Q: What does r2SCAN meta-GGA give for interstitial Mg (Mg_i) diffusion in cassiterite (SnO2) (path: the lowest for long-range travel along one line, charge +2) (remark: not checked against measurements)?
A: The migration barrier at a hydrostatic volumetric strain of -1.5% is 0.352 eV, the migration barrier at a hydrostatic volumetric strain of +1.5% is 0.275 eV, the Em at -2% biaxial (001) in-plane strain is 0.382 eV, the Em at +2% biaxial (001) in-plane strain is 0.249 eV, the minimum hopping barrier among orientations at ε = -1% under uniaxial stress σ ∥ [100] is 0.373 eV and the minimum hopping barrier among orientations at ε = +1% under uniaxial stress σ ∥ [100] is 0.360 eV.

Q: What does r2SCAN meta-GGA give for interstitial Zr (Zr_i) diffusion in AlN (aluminum nitride) (path: the lowest for long-range travel within one plane, charge +2) (remark: not checked against measurements)?
A: The migration barrier at a hydrostatic volumetric strain of -1.5% is 2.042 eV, the migration barrier at a hydrostatic volumetric strain of +1.5% is 2.146 eV, the Em at -2% biaxial (001) in-plane strain is 1.984 eV, the Em at +2% biaxial (001) in-plane strain is 2.154 eV, the minimum hopping barrier among orientations at ε = -1% under uniaxial stress σ ∥ [100] is 2.046 eV and the minimum hopping barrier among orientations at ε = +1% under uniaxial stress σ ∥ [100] is 2.087 eV.

Q: What does r2SCAN meta-GGA give for the Al–vacancy pair moving on the Ga sublattice in monoclinic Ga2O3 (path: the lowest for long-range travel along one line, charge -3) (remark: depends on the cell's size; a rival form or path lies close; not checked against measurements)?
A: The migration barrier at a hydrostatic volumetric strain of -1.5% is 2.366 eV, the migration barrier at a hydrostatic volumetric strain of +1.5% is 2.169 eV, the Em at -2% biaxial (001) in-plane strain is 2.345 eV, the Em at +2% biaxial (001) in-plane strain is 2.131 eV, the Em under [100] uniaxial stress at -1% strain is 2.172 eV and the Em under [100] uniaxial stress at +1% strain is 2.359 eV.

Task: estimate the r2SCAN meta-GGA result for the Si–vacancy pair moving on the B sublattice in BN (F-43m) (path: the lowest for long-range travel, charge -2) (remark: not checked against measurements).
Answer: migration barrier at a hydrostatic volumetric strain of -1.5% 3.856 eV, migration barrier at a hydrostatic volumetric strain of +1.5% 3.789 eV, minimum hopping barrier among orientations at ε_biaxial = -2% in the (001) plane 3.633 eV, minimum hopping barrier among orientations at ε_biaxial = +2% in the (001) plane 3.579 eV, minimum hopping barrier among orientations at ε = -1% under uniaxial stress σ ∥ [110] 3.806 eV and minimum hopping barrier among orientations at ε = +1% under uniaxial stress σ ∥ [110] 3.782 eV

Q: What does r2SCAN meta-GGA give for interstitial Pt (Pt_i) diffusion in Si (path: the lowest for long-range travel, charge 0) (remark: an unconfirmed saddle; this method missed its lab check)?
A: The migration barrier at a hydrostatic volumetric strain of -1.5% is 0.238 eV, the migration barrier at a hydrostatic volumetric strain of +1.5% is 0.339 eV, the minimum hopping barrier among orientations at ε_biaxial = -2% in the (001) plane is 0.163 eV, the minimum hopping barrier among orientations at ε_biaxial = +2% in the (001) plane is 0.338 eV, the minimum hopping barrier among orientations at ε = -1% under uniaxial stress σ ∥ [110] is 0.249 eV and the minimum hopping barrier among orientations at ε = +1% under uniaxial stress σ ∥ [110] is 0.297 eV.

Q: What does GGA-PBEsol give for Au migration by the vacancy mechanism in α-Ti (P63/mmc) (path: the lowest for long-range travel within one plane, on Ti's site, paired with a vacancy of Ti) (remark: a rival form or path lies close; this method missed its lab check)?
A: The migration barrier at a hydrostatic volumetric strain of -1.5% is 0.852 eV, the migration barrier at a hydrostatic volumetric strain of +1.5% is 0.831 eV, the Em at -2% biaxial (001) in-plane strain is 0.912 eV, the Em at +2% biaxial (001) in-plane strain is 0.708 eV, the minimum hopping barrier among orientations at ε = -1% under uniaxial stress σ ∥ [100] is 0.793 eV and the minimum hopping barrier among orientations at ε = +1% under uniaxial stress σ ∥ [100] is 0.814 eV.

Q: What does r2SCAN meta-GGA give for interstitial Mn (Mn_i) diffusion in 4H-SiC (P6_3mc) (path: the lowest for long-range travel within one plane, charge +2) (remark: the supercell may bias an open shell's anisotropy; not checked against measurements)?
A: The migration barrier at a hydrostatic volumetric strain of -1.5% is 2.410 eV, the migration barrier at a hydrostatic volumetric strain of +1.5% is 2.320 eV, the Em at -2% biaxial (001) in-plane strain is 2.224 eV, the Em at +2% biaxial (001) in-plane strain is 2.473 eV, the minimum hopping barrier among orientations at ε = -1% under uniaxial stress σ ∥ [100] is 2.311 eV and the minimum hopping barrier among orientations at ε = +1% under uniaxial stress σ ∥ [100] is 2.373 eV.

Task: estimate the GGA-PBEsol result for the Ag–vacancy pair moving on the Ru sublattice in Ru (path: the lowest for long-range travel) (remark: a rival form or path lies close; this method missed its lab check).
Answer: migration barrier at a hydrostatic volumetric strain of -1.5% 2.565 eV, migration barrier at a hydrostatic volumetric strain of +1.5% 2.403 eV, Em at -2% biaxial (001) in-plane strain 2.630 eV, Em at +2% biaxial (001) in-plane strain 2.246 eV, minimum hopping barrier among orientations at ε = -1% under uniaxial stress σ ∥ [100] 2.465 eV and minimum hopping barrier among orientations at ε = +1% under uniaxial stress σ ∥ [100] 2.411 eV

Q: What does r2SCAN meta-GGA give for the N–vacancy pair moving on the O sublattice in bixbyite Sc2O3 (path: the lowest for long-range travel, charge +1) (remark: a rival form or path lies close; not checked against measurements)?
A: The migration barrier at a hydrostatic volumetric strain of -1.5% is 1.598 eV, the migration barrier at a hydrostatic volumetric strain of +1.5% is 1.460 eV, the minimum hopping barrier among orientations at ε_biaxial = -2% in the (001) plane is 1.575 eV, the minimum hopping barrier among orientations at ε_biaxial = +2% in the (001) plane is 1.278 eV, the minimum hopping barrier among orientations at ε = -1% under uniaxial stress σ ∥ [110] is 1.561 eV and the minimum hopping barrier among orientations at ε = +1% under uniaxial stress σ ∥ [110] is 1.462 eV.

Task: estimate the r2SCAN meta-GGA result for interstitial In (In_i) diffusion in HfZrO4 (hafnium zirconium oxide) (Pc) (an ordered alloy, path: the lowest for long-range travel along one line, charge +3) (remark: depends on the cell's size; a rival form or path lies close; not checked against measurements).
Answer: migration barrier at a hydrostatic volumetric strain of -1.5% 2.286 eV, migration barrier at a hydrostatic volumetric strain of +1.5% 2.290 eV, Em at +2% biaxial (001) in-plane strain 2.292 eV, Em under [100] uniaxial stress at -1% strain 2.291 eV and Em under [100] uniaxial stress at +1% strain 2.272 eV

Task: estimate the r2SCAN meta-GGA result for the Cu–vacancy pair moving on the Be sublattice in wurtzite BeO (P6_3mc) (path: the lowest for long-range travel within one plane, charge -2) (remark: a rival form or path lies close; the supercell may bias an open shell's anisotropy; not checked against measurements).
Answer: migration barrier at a hydrostatic volumetric strain of -1.5% 1.977 eV, migration barrier at a hydrostatic volumetric strain of +1.5% 1.971 eV, Em at -2% biaxial (001) in-plane strain 2.093 eV, Em at +2% biaxial (001) in-plane strain 1.817 eV, minimum hopping barrier among orientations at ε = -1% under uniaxial stress σ ∥ [100] 1.927 eV and minimum hopping barrier among orientations at ε = +1% under uniaxial stress σ ∥ [100] 1.892 eV

Q: What does r2SCAN meta-GGA give for Zn migration by the vacancy mechanism in alpha-Al2O3 (R-3c) (path: the lowest for long-range travel along one line, on Al's site, paired with a vacancy of Al, charge -4) (remark: the pair may not be bound; a rival form or path lies close; not checked against measurements)?
A: The migration barrier at a hydrostatic volumetric strain of -1.5% is 2.463 eV, the migration barrier at a hydrostatic volumetric strain of +1.5% is 2.256 eV, the Em at -2% biaxial (001) in-plane strain is 2.637 eV, the Em at +2% biaxial (001) in-plane strain is 2.042 eV, the minimum hopping barrier among orientations at ε = -1% under uniaxial stress σ ∥ [100] is 2.333 eV and the minimum hopping barrier among orientations at ε = +1% under uniaxial stress σ ∥ [100] is 2.222 eV.